First-principles data

SCAN predicts that HfNb8N9 [C2, monoclinic] (mid pair) (remark: doubtful: it includes the strain energy of another functional's geometry) has an energy of the pair relative to the two isolated defects of 0.062 eV.